r²SCAN predicts that orthorhombic V3MoRu2 in #65 has a net moment of 0.00 μB/atom.
HSE06 gives tetragonal MgBeSi2P4 in #82 a net moment of 0.00 μB/atom.
r2SCAN+rVV10 predicts that orthorhombic Sr2Zn3Ge in #25 has a net moment of 0.00 μB/atom.
r²SCAN predicts that hexagonal SrIr6Si4 in #187 has a net moment of 0.00 μB/atom.